DFT results

Al5PAs4 [R3m] by GGA-PBEsol (remark: without LO-TO splitting) → maximum zone-center phonon frequency (no LO-TO splitting) 434 cm-1
Y₂ScInN₄ [R3m] by GGA-PBEsol (remark: without LO-TO splitting) → maximum zone-center phonon frequency (no LO-TO splitting) 587 cm-1
CaMgGe [F4̄3m] by r²SCAN (remark: without LO-TO splitting) → maximum zone-center phonon frequency (no LO-TO splitting) 228 cm-1
PdNiGeSi [Pmn21] by MACE-MPA-0 (machine-learned potential) (remark: without LO-TO splitting) → maximum zone-center phonon frequency (no LO-TO splitting) 307 cm-1
PdNiSi₂ [Pmn2₁] by GGA-PBEsol (remark: without LO-TO splitting) → maximum zone-center phonon frequency (no LO-TO splitting) 435 cm-1
Ge₃SSeTe [P3m1] by SevenNet-l3i5 (machine-learned potential) (remark: doubtful: it relaxed to a cell whose proportions differ from the given one's by over 8%; without LO-TO splitting) → maximum zone-center phonon frequency (no LO-TO splitting) 249 cm-1
ordered PbS₀.₄Se₀.₆ [I4/mmm] by GGA-PBEsol (remark: without LO-TO splitting) → maximum zone-center phonon frequency (no LO-TO splitting) 191 cm-1
CoCuAl₂ [P4/mmm] by PET-OMat-S (machine-learned potential) (remark: without LO-TO splitting) → maximum zone-center phonon frequency (no LO-TO splitting) 354 cm-1
Bi₄AsTe₄Cl [C2/m] by MACE-MPA-0+D3(BJ) (machine-learned potential) (remark: without LO-TO splitting) → maximum zone-center phonon frequency (no LO-TO splitting) 145 cm-1
MgPtO₂ [R3̄m] by MACE-MPA-0 (machine-learned potential) (remark: without LO-TO splitting) → maximum zone-center phonon frequency (no LO-TO splitting) 568 cm-1
Ca₄CTeI₂ [C2/m] by GGA-PBE (remark: without LO-TO splitting) → maximum zone-center phonon frequency (no LO-TO splitting) 425 cm-1
ordered Hf₀.₇₅Ti₀.₂₅Se₂ [C2/m] by PET-MAD-S 1.6+D3(BJ) (machine-learned potential) (remark: without LO-TO splitting) → maximum zone-center phonon frequency (no LO-TO splitting) 255 cm-1
VWN₂ [Imm2] by MACE-MPA-0 (machine-learned potential) (remark: without LO-TO splitting) → maximum zone-center phonon frequency (no LO-TO splitting) 441 cm-1
FeCu₄Al₅ [C2/m] by EAM (force field) (remark: doubtful: it relaxed to a cell whose proportions differ from the given one's by over 8%; without LO-TO splitting) → maximum zone-center phonon frequency (no LO-TO splitting) 307 cm-1
Cu₂NiSn [Ama2] by MACE-MPA-0 (machine-learned potential) (remark: without LO-TO splitting) → maximum zone-center phonon frequency (no LO-TO splitting) 208 cm-1
FePtGa2 [P4/mmm] by GGA-PBEsol (remark: without LO-TO splitting) → maximum zone-center phonon frequency (no LO-TO splitting) 260 cm-1
Ti₂InN₃ [P3̄m1] by GGA-PBEsol (remark: without LO-TO splitting) → maximum zone-center phonon frequency (no LO-TO splitting) 582 cm-1
Zn₂SO [P4/mmm] by MACE-MPA-0 (machine-learned potential) (remark: without LO-TO splitting) → maximum zone-center phonon frequency (no LO-TO splitting) 341 cm-1
TaMoN₂ [P3̄m1] by GGA-PBEsol (remark: without LO-TO splitting) → maximum zone-center phonon frequency (no LO-TO splitting) 606 cm-1
PtPdGeSi [Pmc21] by PET-OMAD-S (machine-learned potential) (remark: without LO-TO splitting) → maximum zone-center phonon frequency (no LO-TO splitting) 353 cm-1
In₄NP₂As [R3m] by PET-OMat-S+D3(BJ) (machine-learned potential) (remark: without LO-TO splitting) → maximum zone-center phonon frequency (no LO-TO splitting) 480 cm-1
TaNbW₃ [I4mm] by MACE-MPA-0 (machine-learned potential) (remark: without LO-TO splitting) → maximum zone-center phonon frequency (no LO-TO splitting) 237 cm-1
CdSiCTe [R3m] by GGA-PBEsol (remark: without LO-TO splitting) → maximum zone-center phonon frequency (no LO-TO splitting) 865 cm-1
Ga₃Al₂NP₄ [R3m] by PET-OMat-S (machine-learned potential) (remark: without LO-TO splitting) → maximum zone-center phonon frequency (no LO-TO splitting) 675 cm-1
ordered InP₀.₈Sb₀.₂ [I4̄m2] by PET-OMat-S (machine-learned potential) (remark: without LO-TO splitting) → maximum zone-center phonon frequency (no LO-TO splitting) 300 cm-1
Cd₃HgCl₅Br₃ [Cm] by MACE-MPA-0+D3(BJ) (machine-learned potential) (remark: without LO-TO splitting) → maximum zone-center phonon frequency (no LO-TO splitting) 226 cm-1
ordered HgS₀.₅Se₀.₅ [P3m1] by SevenNet-l3i5 (machine-learned potential) (remark: without LO-TO splitting) → maximum zone-center phonon frequency (no LO-TO splitting) 226 cm-1
InGaSSe [R3m] by PBEsol+D3(BJ) (remark: without LO-TO splitting) → maximum zone-center phonon frequency (no LO-TO splitting) 307 cm-1
In3Ga2P2As3 [R3m] by GGA-PBEsol (remark: without LO-TO splitting) → maximum zone-center phonon frequency (no LO-TO splitting) 349 cm-1
FeCo3 [C2/c] by MEAM (force field) (remark: without LO-TO splitting) → maximum zone-center phonon frequency (no LO-TO splitting) 298 cm-1
NiAgIn₄ [I422] by SevenNet-0 (machine-learned potential) (remark: without LO-TO splitting) → maximum zone-center phonon frequency (no LO-TO splitting) 146 cm-1
BiSbSe3 [R3m] by SevenNet-l3i5+D3(BJ) (machine-learned potential) (remark: without LO-TO splitting) → maximum zone-center phonon frequency (no LO-TO splitting) 189 cm-1